First-principles data

crystal	symmetry	method	net magnetic moment μ [μB per atom]
KCuMnN2	P-4m2	DFT (PBE)	0.60